First-principles data

a (110)-oriented Al1 Co1 Mn1 Pt1 surface (F-43m, no. 216) (8.4 Å film) was studied in DFT (PBEsol), where its surface formation energy equals 2.14 J/m2.